| Formula | Space group | Functional | Hole large-polaron effective mass [m_0] |
|---|---|---|---|
| PbCsF$_{3}$ | R3c, No. 161 | r2SCAN, with polar phonons by Feynman's polaron | 2.111 |